Simulation summary

formula; case; theory; remark; adsorption energy with surface reaction, referenced to the gas-phase molecule (exothermic negative) [eV]
EtSH adsorbed on bare 4H-SiC(11-20); coverage 0.93 per nm², reacted: split into C2H5S (on Si) and H (on C), 1 S-H bond opened; ωB97M-V//r2SCAN+rVV10; "the same calculation in r2SCAN+rVV10 missed its lab check; other products may be lower"; -3.26
H2O2 on clean GaN(10-10); coverage 1.01 per nm², reacted: split into O2H (on Ga) and H (on N), 1 O-H bond opened; ωB97M-V//r2SCAN+rVV10; "not checked against measurements; other products may be lower"; -2.95
adsorbed BCl3 on rutile GeO2(110) after fluorination to 5.6 terminal plus 5.6 bridging F per nm²; coverage 0.93 per nm², reacted: split into BFCl2 (with F from the surface, unbound) and Cl (on Ge), 1 B-Cl bond opened; RPBE-D3//r2SCAN+rVV10; "not checked against measurements; depends on the slab's thickness; other products may be lower"; -0.69
OH adsorbed on hydroxylated α-Al2O3(0001), with 5.1 terminal OH and 5.1 bridging OH per nm²; coverage 0.73 per nm², reacted: OH2 (with H from the surface, on Al); rev-vdW-DF2//r2SCAN+rVV10; "not checked against measurements; other products may be lower"; -1.61